| Formula | Space group | System | Functional | Remark | Result |
|---|---|---|---|---|---|
| Zr$_{3}$In | Pmmm | - | HISS | - | lowest ω$_{opt}$(Γ) (< 0 if imaginary) 109.9 cm^-1 |
| Zr$_{2}$Pt$_{2}$GeSn | R3m | - | DFT (PBEsol) | - | elastic stiffness constant C$_{13}$ 101.1 GPa; elastic stiffness constant C$_{33}$ 256.4 GPa; elastic stiffness constant C$_{44}$ 60.70 GPa; ν$_{H}$ 0.310; aggregate compressional wave velocity V$_{P}$ 4.798 km s⁻¹; transverse elastic wave velocity in the polycrystal 2.515 km s⁻¹ |
| LuScB$_{2}$O$_{6}$ | R$\bar{3}$ | -1% uniaxial strain along [0001] | r2SCAN meta-GGA | - | V/N 10.6 Å^3/atom |
| Sc$_{2}$SbBi | P6$_{3}$/mmc | +1.5% biaxial strain in the (0001) plane | HSE06 hybrid DFT | - | calculated E$_{g}$ 0.00 eV |
| TiTaGe | P4/nmm | - | PET-OMAD-S (machine-learned potential) | - | elastic stiffness constant C$_{11}$ 167.6 GPa; elastic stiffness constant C$_{12}$ 179.1 GPa; elastic stiffness constant C$_{13}$ 114.9 GPa; elastic stiffness constant C$_{33}$ 284.2 GPa; elastic stiffness constant C$_{44}$ 29.81 GPa |
| PtCu2Al | P4/mmm | - | MS-B86bl | - | formation energy per atom -0.53 eV/atom |
| Hf$_{2}$TiRu$_{3}$Al$_{6}$ | Imm2 | - | PET-MAD-S 1.6 (machine-learned potential) | - | transverse elastic wave velocity in the polycrystal 2.555 km s⁻¹; Debye temperature Θ$_{D}$ from the average sound velocity 344.8 K |
| Mg$_{2}$InNbO$_{6}$ | R3 | - | DFT (PBEsol) | - | V/N 11.2 Å^3/atom |
| MgIn$_{2}$SeS$_{3}$ | P1 | +3.6% uniaxial strain along [100], other dimensions held | HSE06 hybrid DFT | - | calculated E$_{g}$ 2.70 eV |
| CuHg$_{2}$InTe$_{4}$ | Cm | - | DFT-LDA | - | calculated E$_{g}$ 0.00 eV |
| LaAlTe$_{2}$ | Pm | - | DFT (PBEsol) | - | V/N 28.1 Å^3/atom |
| BaFeAsO6 | P312 | - | PBEsol+U | not the ground state | orientationally averaged effective hole mass (harmonic average) 2.629 m_e; maximum local spin moment 2.846 μB |